First-principles data

formula  space group  theory  volume per atom [Å^3/atom]
Bi₂Y₆SbTe₃  C2/m  r2SCAN+rVV10  30